DFT results

Compound; Space group; Theory; Partial DOS of Pu 6d states at E_F per eV and Pu atom; Partial DOS of Pu 5f states at E_F per eV and Pu atom; Partial DOS of I 5p states at E_F per eV and I atom; Partial DOS of Br 4p states at E_F per eV and Br atom
PuIBr; C2/m; r2SCAN+rVV10; 0.044; 1.68; 0.047; 0.034